Simulation summary

[PBEsol ΔSCF on r2SCAN+rVV10 geometries] hydroxylated α-cristobalite SiO2(101) (single silanols, 4.9 OH/nm²), O atom (in C2H8HfInO3; bonded to Hf and In; accepting an H bond from O) of the adsorbed product of the step Hf-O-H* + InMe3 → Hf-O-InMe2* + CH4 (earlier: HfCl4 binds at O-H and loses Cl as HCl, then H2O replaces the grafted group's Cl with OH, releasing HCl (three times)), θ = 0.61 nm⁻² (remark: its lab check passed, but had no case like this; the product may have lower forms): core-level O 1s binding energy (from the vacuum level of the adsorbate-free surface, calibrated to one measured line) = 535.68 eV, core-level O 1s binding-energy shift (relative to the substrate's own line) = -2.26 eV
[PBEsol ΔSCF on r2SCAN geometries] metal-insulator-metal stack (monoclinic HfO2(010), W(110) electrodes, O excess of 5.6 atoms/nm²), O atom (bonded to 2 Hf at 1.99 Å with an angle of 109°; 2.0 Å from the defect's centre; 1.8 Å into the monoclinic HfO2(010) from the electrode's outer plane) at a W vacancy (in the electrode's outer plane) in a stack (remark: atoms' shifts narrowly missed their lab check; one small model of the interface; the oxide's binding energies are probably too high): core-level O 1s binding energy (from the Fermi level, calibrated to one measured line) = 530.31 eV
[PBEsol ΔSCF on r2SCAN+rVV10 geometries] InGaZnO4 (amorphous, 6.9 surface OH per nm²), surface O atom (bonded to Ga, and to Zn of the adsorbate; 0.7 Å above the adsorbate-free surface's top heavy atom) beside the adsorbed product of the step O-H* + O-ZnEt* → (O)2Zn* + C2H6 (earlier: ZnEt2 binds at O-H and loses Et as C2H6), θ = 0.86 nm⁻² (remark: its lab check passed, but had no case like this; one small patch, and a learned potential made the glass; the surface is metastable, as it has a lower form; the product may have lower forms): core-level O 1s binding energy (from the vacuum level of the adsorbate-free surface, calibrated to one measured line) = 534.90 eV, core-level O 1s binding-energy shift (relative to the substrate's own line) = 0.26 eV
[HSE06 ΔSCF on r2SCAN+rVV10 geometries] hydroxylated monoclinic HfO2(-111), with 2.3 terminal OH and 2.3 bridging OH per nm², surface O atom (bonded to 2 Hf, and to Si of the adsorbate; 0.6 Å below the adsorbate-free surface's top heavy atom) beside the adsorbed product of the step O-H* + SiMe3(NMe2) → O-SiMe3* + HNMe2, coverage 0.76 per nm² (remark: its lab check passed, but had no case like this; the product may have lower forms): core-level O 1s binding energy (from the vacuum level of the adsorbate-free surface, calibrated to one measured line) = 536.08 eV, core-level O 1s binding-energy shift (relative to the substrate's own line) = 0.88 eV
[HSE06 ΔSCF on r2SCAN+rVV10 geometries] bare monoclinic ZrO2(-111), surface O atom (bonded to 2 Zr, and to Si of the adsorbate; 0.1 Å above the adsorbate-free surface's top heavy atom) beside reacted SiF4 (split into F3Si (on O and Zr) and F (on Zr)), coverage 0.75 per nm² (remark: its lab check passed, but had no case like this; other products may be lower): core-level O 1s binding energy (from the vacuum level of the adsorbate-free surface, calibrated to one measured line) = 537.09 eV, core-level O 1s binding-energy shift (relative to the substrate's own line) = 1.91 eV
[PBEsol ΔSCF on r2SCAN+rVV10 geometries] β-Si3N4(10-10) slab terminated by 4.5 NH2 and 4.5 NH per square nanometer of surface, O atom (bonded to N and Si of the surface; accepting 2 H bonds from N) of reacted atomic O (turned into H2NO (with NH2 from the slab, on Si)), θ = 0.76 nm⁻² (remark: its lab check passed, but had no case like this; other products may be lower): core-level O 1s binding energy (from the vacuum level of the adsorbate-free surface, calibrated to one measured line) = 536.99 eV
[RPBE ΔSCF on r2SCAN+rVV10 geometries] bare Cu(111) surface, O atom (bonded to C, and to Cu of the surface) of intact adsorbed benzaldehyde, θ = 1.14 nm⁻² (remark: its lab check passed, but had no case like this): core-level O 1s binding energy (from the Fermi level, calibrated to one measured line) = 530.29 eV
[r2SCAN ΔSCF on r2SCAN+rVV10 geometries] clean α-Al2O3(0001) surface, surface O atom (bonded to 2 Al, and to Si of the adsorbate; 0.4 Å above the adsorbate-free surface's top heavy atom) beside reacted SiMe3(OH) (split into C2H7OSi (on Al and O) and CH3 (on Al)), θ = 0.73 nm⁻² (remark: its lab check passed, but had no case like this; other products may be lower): core-level O 1s binding energy (from the vacuum level of the adsorbate-free surface, calibrated to one measured line) = 536.78 eV, core-level O 1s binding-energy shift (relative to the substrate's own line) = 1.44 eV, initial-state part of the O 1s shift (relative to the substrate's own line) = 1.39 eV, final-state (screening) part of the O 1s shift (relative to the substrate's own line) = 0.05 eV
[RPBE ΔSCF on r2SCAN+rVV10 geometries] bare Co(0001) surface, O atom (bonded to 3 Co of the surface) of adsorbed atomic O, θ = 1.19 nm⁻²: core-level O 1s binding energy (from the Fermi level, calibrated to one measured line) = 529.53 eV
[PBEsol ΔSCF on r2SCAN+rVV10 geometries] Si(100)-(2×1) with one OH and one H coadsorbed on each dimer in a non-alternating arrangement along the row, surface O atom (bonded to Si, and to Mo of the adsorbate; level with the adsorbate-free surface's top heavy atom; one of 2 alike) beside the adsorbed product of the step O-H* + O-MoO2Cl* → (O)2MoO2* + HCl (earlier: MoO2Cl2 binds at O-H and loses Cl as HCl), θ = 0.85 nm⁻² (remark: its lab check passed, but had no case like this; the product may have lower forms; less sure, as electrons probably drifted into a level that the hole pulls down): core-level O 1s binding energy (from the vacuum level of the adsorbate-free surface, calibrated to one measured line) = 535.79 eV
[LAK ΔSCF on r2SCAN geometries] orthorhombic Hf0.5Zr0.5O2 film between (001)-oriented tungsten electrodes, O atom (bonded to 1 Hf at 1.94 Å and 1 Zr at 2.11 Å with an angle of 152°; 4.1 Å into the orthorhombic Hf0.5Zr0.5O2 from the electrode's outer plane that the polarization points away from) in a stack (remark: atoms' shifts narrowly missed their lab check; one small model of the interface; the oxide's binding energies are probably too high): core-level O 1s binding energy (from the Fermi level, calibrated to one measured line) = 529.80 eV
[PBEsol ΔSCF on HSE06 geometries] HfO2/SiO2/(110) Si heterostructure, mean line of the regular O atoms inside the amorphous HfO2 in a stack (remark: one small model of the interface; includes this model's interface dipole): core-level O 1s binding energy (from the valence band maximum of Si, calibrated to one measured line) = 530.68 eV
[HSE06 ΔSCF on r2SCAN+rVV10 geometries] bare InP(110), O atom (bonded to H and C, and to In of the surface) of intact adsorbed MeOH, coverage 0.68 per nm² (remark: its lab check passed, but had no case like this): core-level O 1s binding energy (from the vacuum level of the adsorbate-free surface, calibrated to one measured line) = 538.28 eV
[PBEsol ΔSCF on r2SCAN geometries] monoclinic HfO2(010) between TiN(001) electrodes, O atom (bonded to 3 Hf at 2.04 to 2.16 Å; 3.1 Å from the defect's centre; 4.4 Å into the monoclinic HfO2(010) from the electrode's outer plane) at N on O's site (2.1 Å into the monoclinic HfO2(010) from the electrode's outer plane) in a stack (remark: atoms' shifts narrowly missed their lab check; one small model of the interface; the stack has a lower, rebuilt form; includes a wider rearrangement of the stack; atoms move off their sites; the oxide's binding energies are probably too high): core-level O 1s binding energy (from the Fermi level, calibrated to one measured line) = 532.01 eV
[RPBE ΔSCF on r2SCAN+rVV10 geometries] bare Ir(111) surface, O atom (in OS; bonded to S, and to Ir of the surface) of reacted SOCl2 (split into OS (on Ir) and 2 × Cl (on Ir)), θ = 0.98 nm⁻² (remark: other products may be lower): core-level O 1s binding energy (from the Fermi level, calibrated to one measured line) = 530.14 eV
[HSE06 ΔSCF on r2SCAN+rVV10 geometries] bare anatase TiO2(101), O atom (bonded to Mo) of intact adsorbed MoO2Cl2, coverage 0.86 per nm² (remark: its lab check passed, but had no case like this; partly dissociated, with a bond stretched by over 18%): core-level O 1s binding energy (from the vacuum level of the adsorbate-free surface, calibrated to one measured line) = 536.83 eV, core-level O 1s binding-energy shift (relative to the substrate's own line) = 1.18 eV